First-principles data

When Hf5TaAg2 in P-4m2 is calculated with PET-OMAD-S (machine-learned potential), the GH is 48.80 GPa, the Young's modulus (Voigt–Reuss–Hill average) is 129.1 GPa, the highest zone-center phonon frequency of the computed cell is 195.4 cm-1, the alloy formation enthalpy from the Pm-3n parent compounds Ta3Ag and Hf3Ag is 10.64 meV/atom, the ν (Hill average) is 0.323 and the vL (polycrystal) is 3.690 km/s.
When Rh3Cu5 in Cmmm is calculated with SevenNet-l3i5 (machine-learned potential), the GH is 41.42 GPa, the Young's modulus (Voigt–Reuss–Hill average) is 114.2 GPa, the highest zone-center phonon frequency of the computed cell is 232.5 cm-1, the ν (Hill average) is 0.379, the vL (polycrystal) is 4.610 km/s and the transverse elastic wave velocity in the polycrystal is 2.033 km/s.